DFT results

DFT-HSE06 gives PbAu2SiS4 in I222 a volume of 25 Å³ per atom.
DFT-r2SCAN predicts that Ni5In2Bi in I4/mmm has a density of 10.40 g/cm³, a mean distance to the nearest neighbour of 2.672 Å, a lattice constant a of 6.344 Å, a lattice constant c of 5.806 Å and a mean distance from the Bi site to its 14 nearest neighbours of 2.848 Å.